Simulation summary

BEEF-vdW run on cubic Ta3VPt4Al4 (P-43m) (remark: doubtful: the gap is so narrow that the bands may be inverted) finished: direction-averaged hole mass mh (harmonic mean) = 0.187 m₀
AM05 run on monoclinic Sr3WO6 (C2/m) finished: direction-averaged hole mass mh (harmonic mean) = 2.574 m₀
SG4 run on FrScTe2 (P63/mmc) finished: direction-averaged hole mass mh (harmonic mean) = 0.319 m₀, isotropic shear modulus μ (Hill approximation) = 18.10 GPa, Young's modulus (Voigt–Reuss–Hill average) = 45.60 GPa, elastic stiffness c11 = 49.25 GPa, elastic stiffness c12 = 19.78 GPa
r2SCAN run on triclinic VCr3SeS5 (P1) (remark: not the ground state; doubtful) finished: direction-averaged hole mass mh (harmonic mean) = 0.943 m₀
r2SCAN run on tetragonal MgIn2GeN4 (I-42m) finished: direction-averaged hole mass mh (harmonic mean) = 0.338 m₀, isotropic shear modulus μ (Hill approximation) = 69.93 GPa, Young's modulus (Voigt–Reuss–Hill average) = 181.5 GPa, elastic stiffness c11 = 211.0 GPa, elastic stiffness c12 = 113.9 GPa
AK13 run on monoclinic BaCuBiTe3 (P2_1/m) (remark: doubtful) finished: direction-averaged hole mass mh (harmonic mean) = 1.157 m₀
HLE17 run on monoclinic Sr4Mg2BiAsSb2 (Pm) finished: direction-averaged hole mass mh (harmonic mean) = 0.672 m₀
r2SCAN run on tetragonal BaMgBiF (P4/nmm) (remark: doubtful) finished: direction-averaged hole mass mh (harmonic mean) = 0.394 m₀
SCAN run on tetragonal ScGe2TaO8 (I-4m2) finished: direction-averaged hole mass mh (harmonic mean) = 2.743 m₀
PBEsol run on trigonal Cd2ZnSeTe2 (P3m1) finished: direction-averaged hole mass mh (harmonic mean) = 0.145 m₀, isotropic shear modulus μ (Hill approximation) = 16.90 GPa, Young's modulus (Voigt–Reuss–Hill average) = 45.26 GPa, elastic stiffness c11 = 73.23 GPa, elastic stiffness c12 = 34.50 GPa
PBEsol run on triclinic SnZrI5Cl (P1) finished: direction-averaged hole mass mh (harmonic mean) = 0.739 m₀, isotropic shear modulus μ (Hill approximation) = 8.56 GPa, Young's modulus (Voigt–Reuss–Hill average) = 21.34 GPa, highest Gamma-point phonon wavenumber of the calculated cell = 314.5 cm-1, formation energy referenced to the R-3 phases of SnZrCl6 and SnZrI6 = 4.585 meV/atom, ν (Hill average) = 0.247
r2SCAN run on RbSrCO3F (P-6m2) (remark: doubtful) finished: direction-averaged hole mass mh (harmonic mean) = 1.995 m₀